First-principles data

Within r2SCAN meta-GGA, YCoRu2C in P4/mmm is found to have a d<sub>NN</sub>(Co–C) of 1.96 angstrom, a d<sub>NN</sub>(Ru–C) of 2.08 angstrom and a d<sub>NN</sub>(Y–Ru) of 2.86 angstrom.

Within r2SCAN meta-GGA, Sc5Rh6Sn in Immm is found to have a d<sub>NN</sub>(Sc–Rh) of 2.75 angstrom and a d<sub>NN</sub>(Rh–Sn) of 2.79 angstrom.